According to r2SCAN+rVV10, MoF6 adsorbed on a full inhibitor layer of acetic acid (bound by AcOH + OH* → C2H3O2* + H2O; 5.4 per nm²), less one molecule per cell, on a-Al2O3 (7.2 OH/nm²) (1.11 nm² cell) (remark: not checked against measurements; one patch of a glass that a learned potential made; the reference layer relaxed to a lower form; the slab has a lower form) has an E_ads of the molecule (negative = bound) of -0.57 eV.

According to r2SCAN, an isolated [110] nanowire with a diameter of 0.46 nm, made of cubic cobalt disilicide (#225) (5 atoms per repeat, as Co2Si3) (remark: magnetic here, unlike the bulk, perhaps spuriously; functionals differ widely on its moments; a lower magnetic state may have been missed) has a DOS at EF of 0.601 states/(eV atom).

According to ωB97M-V//ωB97X-D3(BJ), gaseous WCl3(NH2)⁻ (quartet, anion of: amidotrichlorotungsten) (remark: the doublet is spin-contaminated, so the true gap may differ much) has an Eel(doublet) − Eel(quartet) of 0.24 eV.

At the optB88-vdW//rev-vdW-DF2 level, Ta(CH3)2 adsorbed on Si-terminated TaSi2(10-12) (remark: the same calculation in rev-vdW-DF2 missed its lab check) shows an energy of formation from Ta(s), CH4(g) and H2(g) of 1.03 eV.

At the rev-vdW-DF2//r2SCAN+rVV10 level, the reaction Ru(EtCp)2 → C14H17Ru* + H* (by C-H scission; Ru(EtCp)2 = bis(ethylcyclopentadienyl)ruthenium) at a full inhibitor layer of methanethiol (bound by MeSH → CH3S* + ½ H2; 6.1 per nm²) on bare Cu(111) (1.48 nm² cell) (remark: not checked against measurements; a surface atom is drawn up, over an unknown barrier) shows a final-state energy with products adsorbed, relative to reactants at infinite separation of 0.80 eV.

According to r2SCAN+rVV10, an F atom (in F4W; bonded to W) of the adsorbed product of the step WF5* → WF4* + F* (earlier: WF6 dissociates at its bond to F) on uncovered (110) face of molybdenum (coverage 0.89 per nm²) (remark: the product may have lower forms) has a length of the F–W bond of 1.85 angstrom and a height z (z = 0 at the top heavy atom of the adsorbate-free surface) of 3.2 angstrom.

At the PBEsol on HSE06 geometries level, a Ge vacancy (charge 0; 0.5 Å into the Si0.75Ge0.25 from the interface; nearest its centre are O at 1.5 Å, Si at 2.2 Å and Ge at 2.4 Å) in a stack of Si0.75Ge0.25(001)/SiO2 heterostructure with the Si0.75Ge0.25 epitaxially strained to Si (remark: atoms' shifts narrowly missed their lab check; one small model of the interface; the alloy is an ordered stand-in; atoms move off their sites) shows a defect-induced O 1s BE shift in the initial-state approximation (one atom, 3.0 Å from the defect center) of 0.03 eV, a defect-induced Si 2p BE shift in the initial-state approximation (one atom, 3.2 Å from the defect center) of 0.33 eV, a defect-induced Si 2p BE shift in the initial-state approximation (one atom, 3.4 Å from the defect center) of 0.37 eV, a defect-induced chemical shift of the oxygen 1s binding energy (initial state, one atom, lower-valued of 2 environments at 3.5 Å from the defect centre) of -0.06 eV, an initial-state O 1s BE shift due to the defect for the atom with the higher of 2 distinct values 3.5 Å from its center of 0.00 eV and a defect-induced Si 2p BE shift in the initial-state approximation (one atom, 3.6 Å from the defect center) of 0.46 eV.

According to harmonic transition-state theory on optB88-vdW//rev-vdW-DF2, splitting of CH3C(C)NC* into CH3CC* + CN* on the mixed aluminum/cobalt-terminated CoAl(110) surface (remark: the same calculation in rev-vdW-DF2 missed its lab check on barriers; the program warned about an electronic state) has a base-10 logarithm of the forward reaction rate constant in s⁻¹ at 200 °C of 4.9, a base-10 logarithm of the forward reaction rate constant in s⁻¹ at 300 °C of 6.3 and a base-10 logarithm of the forward reaction rate constant in s⁻¹ at 400 °C of 7.2.

At the HSE06 on r2SCAN geometries level, an O atom (bonded to 2 In, 1 Ga and 1 Zn at 1.87 to 2.27 Å) in amorphous In-Ga-Zn oxide (In:Ga:Zn = 3:1:1) (defect-free, quenched sample 3) (remark: such values missed their lab check; a learned potential made the glass) shows a ¹⁷O quadrupolar coupling constant C_Q of -1.77 MHz.

At the PBEsol (partly with r2SCAN force constants) + T-matrix and Boltzmann transport level, the Y_{B} defect in cubic boron nitride (#216) (neutral, 1e20 defects/cm³, 300 K, relaxation-time approximation) (remark: the same calculation in r2SCAN missed its lab check; from a small supercell, whose images affect the defect strongly) shows a frequency up to which the spectral thermal conductivity integrates to 50% of κ_lat of 12 THz and a phonon mean free path ℓ at which the normalised accumulated κ is 50% of 77 nm.

According to PBE0-D3(BJ)/SMD//B3LYP-D4, the aqueous cleavage of the Si-N bond of Si(NH2)2-NH in the ring Si(NH2)2NH(SiH2NH) (a cluster model of silicon nitride) by water (3 further explicit waters, in pure water, an alternative to the lowest path found, associative path) (remark: this method missed its lab check; ωB97M-V's Si-N barriers are far below those from measured etch rates) has a Gibbs free energy barrier at 25 °C (largest rise from the reactants or any preceding minimum) of 62.0 kJ mol⁻¹.

At the r2SCAN+rVV10 level, a 2-atom Cu cluster on chlorinated monoclinic HfO2(-111), with 2.3 terminal Cl and 6.9 bridging Cl per nm² (lowest form found, including any reaction with the surface) (remark: it reacts with the surface, and a lower structure may well be missing) shows a shortest Cu-Cu bond length in the cluster of 2.30 angstrom, a nearest-neighbor distance to a surface Cl atom of 2.32 angstrom, an overall charge state of the cluster from Bader charge analysis of 0.34 e, a sum of the Hirshfeld spin moments of the cluster atoms of 0.0 Bohr magnetons and a cluster/support interaction energy with the isolated cluster kept at its adsorbed geometry (positive for attraction) of 2.03 eV.

At the HSE06 level, H_i near the a-HfO2/a-SiO2 interface (5.5 Å into the amorphous HfO2 from interface 2, bonded to 1 O at charge +2, bonded to 3 Hf at charge -1) (remark: one site in one model; shallow levels aren't counted) shows a most stable defect charge state with the Fermi energy at the amorphous HfO2 valence-band edge of 1 e and a defect charge state with the Fermi level at the conduction band edge of amorphous HfO2 of -1 e.

At the r2SCAN+rVV10 level, the reaction 1/2 F2(g) → F(surface) on 0.25 ML O(hcp)-(2×2)/Ru(0001) + 15.9 F(ads) per nm² (1.01 nm² cell) (remark: this method missed its lab check; a rebuilt layer, which a real surface needn't reach) shows a mean energy of reaction for building up this coverage from zero of -2.61 eV and an interval-averaged reaction energy (coverage from 11.9/nm² to the current coverage) of -2.03 eV.

At the transition-state theory on HSE06-D3(BJ)//r2SCAN+rVV10 level, the reaction O-H* + Ru(EtCp)2 → O-Ru(EtCp)* + EtCpH (Ru(EtCp)2 = bis(ethylcyclopentadienyl)ruthenium) at a full inhibitor layer of (dimethylamino)dimethyl(3,3,3-trifluoropropyl)silane (bound by SiMe2(C2H4CF3)(NMe2) + H* → SiC5H10F3* + C2H7N; 0.7 per nm²) on methylated a-SiO2 slab modeling SiOCH, bearing 2.8 Si-CH3 groups and 1.4 OH groups per nm² (1.45 nm² cell, gas at 10 Pa) (remark: not checked against measurements; an unconfirmed saddle; includes a rearrangement of the surface; one patch of a glass that a learned potential made; the slab may have a lower form; with estimated vibrations) shows a common logarithm of the net per-site reaction rate in s⁻¹ at 150 °C, competition from other reactions ignored of -25.0, a common logarithm of the net per-site reaction rate in s⁻¹ at 250 °C, competition from other reactions ignored of -20.0 and a common logarithm of the net per-site reaction rate in s⁻¹ at 350 °C, competition from other reactions ignored of -16.9.

At the HSE06 level, a regular Al-O bond near the interface of amorphous Al2O3 on amorphous InGa3Zn2O8 (0.1 Å into the amorphous InGa3Zn2O8 from interface 1, total charge 0, reaction: among the atoms of Al-O + H2, a step that breaks In-O and H-H and forms In-H, Zn-O and O-H) (remark: one path at one site in one model; a more direct path may be much lower; not checked against measurements) shows an ETS − E(site⁰) − E(H2, gas) of 2.24 eV.

According to r2SCAN+rVV10, the Al(111) surface carrying 21.8 adsorbed hydrogen atoms per nm², with no termination before adsorption (0.83 nm² cell) (remark: a rebuilt layer, which a real surface needn't reach) has a number of severed backbonds in the slab cell of 23.

According to HSE06 on r2SCAN+rVV10 geometries, Mg-substituted polar orthorhombic ZrO2 with Mg on 6.25% of cation sites and 3.12% of the O sites vacant to compensate it ((111) film at 0% biaxial strain, one quasi-random Zr30Mg2O62 cell) (remark: not checked against measurements) has a computed bandgap (counting any defect levels) of 5.27 eV.

According to RPBE at r2SCAN's lattice, the (Mg_{Si}–H_{i}) defect complex in 4H-silicon carbide (4H polytype, charge 0, C1 but nearly Cs symmetry) has a bond length r(H–C) at the defect centre (96-site cell, one-point Brillouin-zone sampling) of 1.099 angstrom.

According to HSE06 ΔSCF, a Si atom (bonded to 3 O at 1.62 to 1.69 Å and 1 N at 1.67 Å; at the SiO2/HfO2 interface nearest the channel's lower face) in a stack of HfO2/nitrided SiO2 on Si(001) (remark: atoms' shifts narrowly missed their lab check; one small model of the interface; the frozen core made Si's shifts 12% too large in test molecules) has a Si 2p core-electron binding energy shift (ΔCEBE), with the average inside the silicon set to zero of 3.25 eV.

At the r2SCAN-D4//PBE0-D3(BJ) level, the gas-phase reaction Zn(iPr)2 + H2O → Zn(iPr)(OH) + C3H8 (remark: not checked against measurements) shows a ΔH(298 K) of reaction of -88.8 kJ mol⁻¹.

At the harmonic transition-state theory on r2SCAN+rVV10//rev-vdW-DF2 level, the reaction Ir(EtCp)(cod)* → Ir(cyclo[C(CHCH3)CHCHCHCH])(cod)* + H* on Ir(111) precovered with 7.4 O per nm² (1.61 nm² cell, cod: 1,5-cyclooctadiene) (remark: the same calculation in rev-vdW-DF2 missed its lab check on clean surfaces' barriers; may be too fast, as any rise to the separated fragments isn't counted) shows a log10 γ (reaction probability per gas-phase collision with the surface, no blocking by the layer, 300 °C) of -1.5.

According to rev-vdW-DF2, the reaction Co(CH3C(O)CHC(CH2)O)(acac)2* → Co(acac)2* + CH3C(O)CHC(CH2)O* on Co/Si-terminated CoSi(100) (acac: acetylacetonate) (remark: this method puts whole depositions too far uphill) has a reaction energy at infinite separation of the adsorbed species of -0.40 eV.

At the r2SCAN level, an O atom (bonded to 2 In, 1 Ga and 1 Zn; 3.18 Å from the defect) at an O vacancy (charge 0; the missing O was bonded to 2 In and 2 Zn; nearest metals In at 1.7 Å, Zn at 1.9 Å, In at 2.1 Å, Zn at 2.1 Å and Ga at 3.4 Å) in reduced-density amorphous InGaZnO4 (ρ = 5.24 g cm⁻³) (remark: not checked against measurements; a learned potential made the glass; with the core hole its sign may differ) shows an initial-state oxygen 1s core-electron binding energy minus its mean value in the film without defects of -0.16 eV and a ΔEB(O 1s, initial state) with respect to the same site in the defect-free cell of -0.25 eV.

At the HSE06 (partly with r2SCAN force constants) + T-matrix and Boltzmann transport level, P on Al's site in zinc-blende AlAs (F-43m) (neutral, 1e20 defects/cm³) (remark: the same calculation in r2SCAN missed its lab check; from a small supercell, whose images affect the defect strongly; the force constants are rough) shows a lattice contribution to the thermal conductivity at 200 K of 31.6 W m-1 K-1, a lattice contribution to the thermal conductivity at 400 K of 21.0 W m-1 K-1 and a lattice contribution to the thermal conductivity at 600 K of 15.9 W m-1 K-1.

At the r2SCAN level, HfO2 (polar orthorhombic, No. 29) doped with Sc and Nb on 6.25% and 6.25% of the cation sites respectively (stress-free, one quasi-random Hf28Sc2Nb2O64 cell, uniform polarization reversal with the polar and spacer layers swapping roles) (remark: not checked against measurements; another path to the same state is lower) shows an activation barrier for ferroelectric switching of 57.4 meV per formula unit.

According to ωB97M-V/SMD//B3LYP-D4, the third intermediate in the aqueous cleavage of the Si-N bond of Si(NHSiH3)2F-NHSiH3 (a cluster model of silicon nitride) by water (helped by ethylenediamine) (3 further explicit waters, etchant at 1 mol/L, associative path; at this point: adduct) has a Wiberg index of the scissile Si–N bond to the leaving group of 0.40, an intrinsic atomic orbital (IAO) charge on the Si center of 1.77 e, an intrinsic atomic orbital (IAO) charge of the departing nitrogen of -0.94 e and a new-bond Si–O Wiberg index of 0.69.

At the r2SCAN+rVV10//rev-vdW-DF2 level, A15 V3Al (remark: has imaginary modes; only collinear orders in a small cell were searched) shows a total magnetic moment per formula unit of 1.76 Bohr magnetons and a maximum on-site magnetic moment of 0.56 Bohr magnetons.

At the LC-ωPBE-D3(BJ)/SMD//B3LYP-D4 level, the aqueous cleavage of the Si-N bond of Si(NH2)3-NHSiH3 (a cluster model of silicon nitride) by acetic acid (3 further explicit waters, etchant at 1 mol/L, associative path) (remark: this method missed its lab check; the change with temperature is unreliable; probably overstates the barrier, as another protonated group would leave first; ωB97M-V's Si-N barriers are far below those from measured etch rates) shows a log10 of the per-bond transition state theory rate in s⁻¹ at 80 °C in 1 M etchant of -0.6.

According to PBE0-D3(BJ)//ωB97X-D3(BJ), the gas-phase dissociative ionization e⁻ + Ni(CO)3(py) → Ni(CO)2(py)⁺ + CO + 2 e⁻ (py: pyridine) (remark: not checked against measurements; the double hybrid and the other functionals disagree) has an Eth (thermochemical, 0 K) of 7.36 eV.

At the HISS level, the Fe_{Ge} defect in germanium (net spin 2 μB at charge 0 and 3 μB at charge -1, in a metastable form at charge -1) (remark: the spin is unsure; may be a broken-symmetry spin state; this method missed its lab check) shows a (-/0) acceptor level above the valence band of 0.20 eV and a (-/0) acceptor level below the conduction band of 0.87 eV. Experimentally, Ge (Fd-3m) has a defect level above the valence band of 310 meV, or 0.31 eV (for Fe, acceptor) and a defect level below the conduction band of 0.27 eV (for Fe, acceptor).

At the HSE06-D3(BJ)//r2SCAN+rVV10 level, the reaction SiHCl3(g) → SiHCl2* + Cl* (dissociative adsorption) at neighbouring atoms of two dimers in one row (bare Si and bare Si) on otherwise H-terminated Si(001)-(2×1) (2.36 nm² cell) (remark: not checked against measurements) shows an adsorption energy before reaction (negative if bound) of -0.59 eV and an E_rxn (product vs. separated reactants) of -2.81 eV.